Sc2V3Fe (#194) (on the lattice of Sc2Mn3Fe) was studied in SevenNet-l3i5 (machine-learned potential), where its compression modulus equals 172 GPa.
Ag7Pb (#225) was studied in EAM (force field), where its compression modulus equals 84 GPa.
osmium tetroxide (#121) was studied in PET-OMat-S+D3(BJ) (machine-learned potential), where its compression modulus equals 11 GPa.
Within MEAM (force field), CrNi4 (I4/m) is found to have a compression modulus of 187 GPa.
Within MACE-MPA-0 (machine-learned potential), HfNiGe (#129) is found to have a compression modulus of 148 GPa.
BaAuZn (#63) was studied in PET-OMAD-S (machine-learned potential), where its compression modulus equals 44 GPa.
In6MoO12 (#148) was studied in PBEsol, where its compression modulus equals 162 GPa.
Within AM05, ordered Hg0.5Mg0.5S (#160) is found to have a compression modulus of 55 GPa.